A15 V₃Sn (Pm3̄n) was studied in r2SCAN, where its lowest optical phonon at the zone centre (negative if imaginary) equals 94.20 cm⁻¹. Within PBEsol+DMFT, YTi2Ru3 (P4/mmm) is found to have a largest lasting moment of a d shell in the paramagnet of 0.050 μB, a largest instantaneous moment of a d shell of 1.546 μB and a mass enhancement of the quasiparticles of 1.103. Within MACE-MPA-0 (machine-learned potential), Mn₅Cu (Cmmm) is found to have a volume of 11.9 Å³/atom. Within HSE06, Cu₉Hg₂Ge (P4/mmm) is found to have a computed band gap of 0.00 eV. Cs₄SrCaMg₂Bi₄ (Ama2) was studied in r2SCAN (remark: doubtful), where its hole mass (harmonic mean over directions) equals 0.745 m_e. Within HSE12, Ta3Zr3VBi2 (P-62m) is found to have a computed band gap of 0.00 eV. Within MACE-MPA-0 (machine-learned potential), rock-salt neptunium mononitride is found to have a volume of 14.4 Å³/atom. MnBAsO (Pmc2₁) (at p = 12 GPa) was studied in HSE12, where its computed band gap equals 0.00 eV.